{"formula": "Ge3Nb2Ti2", "sg": "R-3m, #166", "xc": "OFR2", "theoretical band gap [eV]": 0.00}
{"formula": "Ag4BaMg2", "sg": "I4/mmm, #139", "xc": "BEEF-vdW", "reflectance at 589 nm [%]": 70.74, "refractive index at 589 nm": 1.351, "extinction coefficient at 589 nm": 3.597, "refractive index at 193 nm": 0.872, "extinction coefficient at 193 nm": 1.363}
{"formula": "Fe2Ta3Zr2", "sg": "C2/m, #12", "case": "+2.4% biaxial strain in the (001) plane, other dimensions held", "xc": "PBEsol", "density of states within about 0.2 eV of the Fermi level [states/eV per atom]": 1.006, "energy relative to the unstrained cell [meV/atom]": 20.80, "mean in-plane stress, positive in tension [GPa]": 7.543}
{"formula": "Se3Y2", "sg": "P-3m1, #164", "xc": "PBEsol", "lattice constant a [Å]": 4.458, "lattice constant c [Å]": 7.495, "density [g/cm³]": 5.340, "mean distance to the nearest neighbour [Å]": 2.822, "shortest distance from Y to its first shell of neighbours [Å]": 2.749, "longest distance from Y to its first shell of neighbours [Å]": 3.114, "measured": "Se3Y2 (Fddd): density 5.13 g/cm³"}
{"formula": "Nb2Ti", "sg": "Cmcm, #63", "case": "+1% biaxial strain in the (100) plane", "xc": "SevenNet-l3i5 (machine-learned potential)", "volume [Å³/atom]": 17.9}
{"formula": "Ba3NaO9Ta2", "sg": "P-3m1, #164", "xc": "LDA", "density of states within about 0.4 eV of the Fermi level [states/eV per atom]": 0.617}
{"formula": "CsPrS2", "sg": "R-3m, #166", "case": "at 1 GPa", "xc": "PBEsol+SOC", "density of states within about 0.2 eV of the Fermi level [states/eV per atom]": 1.831, "largest spin moment on one atom [μB]": 1.853, "largest orbital moment on one atom, in size [μB]": 2.000}
{"formula": "As2La4TeW", "sg": "P2/m, #10", "xc": "HSE12", "volume [Å³/atom]": 30.7}
{"formula": "O6RuScSr2", "sg": "Fm-3m, #225", "xc": "r²SCAN", "remark": "not the ground state", "theoretical band gap [eV]": 0.60}
{"formula": "AuCu2Te6", "sg": "P-31m, #162", "xc": "HISS+SOC", "volume [Å³/atom]": 24.2}
{"formula": "KO", "sg": "Cmce", "case": "-0.75% uniaxial strain along [100]", "xc": "PBEsol", "theoretical band gap [eV]": 2.50}
{"formula": "CoAgAl2", "sg": "Fm-3m", "case": "at 5 GPa", "xc": "r²SCAN", "density of states within about 0.2 eV of the Fermi level [states/eV per atom]": 0.544, "mean Fermi velocity [10⁵ m/s]": 5.450}
{"formula": "ordered Sr5N2Se0.5S1.5", "sg": "P1, #1", "case": "-3% biaxial strain in the (010) plane", "xc": "MS0", "mean electron effective mass [m_e]": 0.34}
{"formula": "ordered In0.4Ga0.6P0.8Sb0.2", "sg": "R3m, #160", "case": "-4.5% uniaxial strain along [11-20], other dimensions held", "xc": "BEEF-vdW", "energy relative to the unstrained cell [meV/atom]": 18.34, "uniaxial stress, positive in tension [GPa]": -5.404}
{"formula": "Ge4NiPd5", "sg": "Pm, #6", "case": "-1.5% uniaxial strain along [100]", "xc": "HSE06", "theoretical band gap [eV]": 0.00}
{"formula": "CHF3", "sg": "P6_3, #173", "case": "at 3 GPa", "xc": "HSE06+D3", "theoretical band gap [eV]": 12.01}
{"formula": "AsCl5", "sg": "C2/m, #12", "case": "at 1 GPa", "xc": "HSE06+D3", "theoretical smallest direct gap [eV]": 2.354}
{"formula": "Cl6PbSr", "sg": "R-3m, #166", "xc": "HSE06+D3", "volume [Å³/atom]": 35.1}
{"formula": "Hg5Mg2Te7", "sg": "R-3m", "xc": "BEEF-vdW", "remark": "doubtful: the average over energy may be far from the value at the Fermi level itself, and can even change the other way", "density of states within about 0.4 eV of the Fermi level [states/eV per atom]": 0.460}
{"formula": "C22H12S4", "sg": "P-1", "case": "at 3 GPa", "xc": "HSE06+D3", "longest distance from S to its first shell of neighbours [Å]": 1.733, "change in volume [%]": -14.38}
{"formula": "C16H16N2Se4", "sg": "P-1, #2", "xc": "HSE06+D3(BJ)", "theoretical band gap [eV]": 1.94}
{"formula": "PbCO3", "sg": "Pmmn", "xc": "r2SCAN+rVV10", "remark": "doubtful: two programs disagree under rev-vdW-DF2", "mean electron effective mass [m_e]": 1.54}
{"formula": "ordered In0.25Ga0.75P0.5Sb0.5", "sg": "Cmm2, #35", "case": "-3% uniaxial strain along [100]", "xc": "B3PW91", "remark": "doubtful: the gap is so narrow that the bands may be crossed or inverted", "theoretical smallest direct gap [eV]": 0.093}
{"formula": "CoIr2Ti4", "sg": "R-3m, #166", "xc": "PET-OMat-S (machine-learned potential)", "bulk modulus [GPa]": 169}